Ga₅Al₃P₈ (space group #25) by r²SCAN => calculated widest DOS gap near the Fermi level EF 1.784 eV, calculated gap between the highest occupied and lowest unoccupied levels 1.784 eV
Mg₂CdZn₃S₆ (space group #8) by vdW-DF3-opt2 => calculated widest DOS gap near the Fermi level EF 1.987 eV, calculated gap between the highest occupied and lowest unoccupied levels 1.987 eV